Simulation summary

[transition-state theory on RPBE with r2SCAN+rVV10's prefactor] Pt monomer at an A step (square microfacet) on Ir(111) (remark: the same calculation in r2SCAN+rVV10 missed its lab check on barriers): per-path rate constant for hopping along the foot of the step at 25 °C = 0.22 s⁻¹, per-path rate constant for hopping along the foot of the step at 100 °C = 100 s⁻¹, per-path rate constant for hopping along the foot of the step at 250 °C = 110000 s⁻¹, per-path rate constant for hopping along the foot of the step at 400 °C = 5.2e+06 s⁻¹
[transition-state theory on RPBE with r2SCAN+rVV10's prefactor] a single Ni adatom at a close-packed step of W(110) (remark: the same calculation in r2SCAN+rVV10 missed its lab check on barriers): per-path rate constant for hopping along the foot of the step at 25 °C = 52000 s⁻¹, per-path rate constant for hopping along the foot of the step at 100 °C = 2e+06 s⁻¹, per-path rate constant for hopping along the foot of the step at 250 °C = 1.3e+08 s⁻¹, per-path rate constant for hopping along the foot of the step at 400 °C = 1.3e+09 s⁻¹